Calculated properties

Boltzmann equation in r²SCAN gives hexagonal delafossite copper scandium oxide (temperature: 300) a r²SCAN-calculated mean κph at 300 K of 23.0 W/mK, a smallest eigenvalue of the κL tensor at 300 K (r2SCAN-BTE) of 20.23 W/mK, a ratio of largest to smallest principal lattice thermal conductivity at 300 K from the phonon Boltzmann equation at the r²SCAN level of 1.42, a mean relative phonon linewidth at 300 K (BTE, r2SCAN) of 1.7 % and a Wigner coherence term as a fraction of the total lattice thermal conductivity at 300 K (r2SCAN, Boltzmann transport) of 1 %. a symmetry test for piezoelectricity predicts that NaLaSe2 (R-3m) has an absolute value of the piezoelectric charge constant d33 along the c axis of 0.0 pC/N, a maximum thickness-extensional electromechanical coupling k_t² of 0.0 %, a largest d33 over all crystal orientations of 0.0 pC/N, a maximum longitudinal piezoelectric constant e33 of 0.00 C m⁻², a largest transverse piezoelectric stress coefficient e31,f of a film clamped in plane of 0.00 C m⁻² and a maximum longitudinal piezoelectric voltage coefficient of 0 mV m/N. r²SCAN+rVV10 predicts that Ag3SCl (R3m) has a net magnetic moment μ of 0.0 μ_B/atom. r²SCAN predicts that hexalithium uranate (R-3m) has a density ρ of 4.20 g/cc, an energy relative to the most stable decomposition products of -25 meV per atom and a cohesive energy of the solid of 5.03 eV per atom. r²SCAN+rVV10 gives Tl3Ag2SbTe4 (C2/m) a heat of formation of -0.2 eV per atom. r²SCAN+rVV10 predicts that KCu4P2 (R-3m) has a current spin polarisation (positive for majority spin) of 0.0 %, an rms electron velocity at the Fermi level of 6.77 10⁵ m/s, a smallest principal value of the plasma frequency tensor of 0.25 eV, a ρλ of 21.1 10⁻¹⁶ Ω m², a ρλ figure of merit along the optimum axis of 14.1 10⁻¹⁶ Ω m² and a maximum plasma frequency over all directions of 5.02 eV. r²SCAN+rVV10 predicts that Na2CdCl4 (Pbam) has a net magnetic moment μ of 0.0 μ_B/atom. r²SCAN predicts that CsNi3TlSe2 (R-3m) has a heat of formation of -0.4 eV per atom. r²SCAN+rVV10 gives gallium germanium telluride (R-3m) a conduction-band effective mass of 0.10 m0. r²SCAN gives LiNbO3-type ZnTiO3 (R3c) a clamped-ion dielectric permittivity ε(∞) of 5.52, a frequency of the lowest-lying optic mode at the zone centre of 127 cm^-1 and a highest phonon frequency at Γ with the non-analytical term correction of 790 cm^-1. r²SCAN gives ZnInGaSe4 (I-4) a heat of formation of -0.8 eV per atom. HSE06 gives LuSnSbO6 (P312) a calculated energy gap of 4.8 eV.